First-principles data

Crystal & Case & Functional & Remark & Vertical emission energy for radiative capture of an electron by the defect in charge state +3 [eV] & Vertical optical transition energy for electron ionization at q = +2 [eV] \\
\hline
monoclinic HfO2 & complex of N at the O position and N at the O position (N_O–N_O), on the O site with 3 Hf neighbours at a mean 2.08 Å and the O site with 3 Hf neighbours at a mean 2.08 Å, net spin 1 μB at charge +3 and 2 μB at charge +2, in a metastable form at charge +3 & r2SCAN meta-GGA & it has rearranged away from the named sites; the spin is unsure; such energies were too low in their lab check & 2.16 & 4.54 \\